According to LDA, a nanosheet of PtSnTiS6 (R3) (4-layer) (remark: doubtful: the cells may differ in a second way, such as a distortion that only some of them made, so their differences needn't come from the stated change) has a valence band maximum below the vacuum level of 6.50 eV.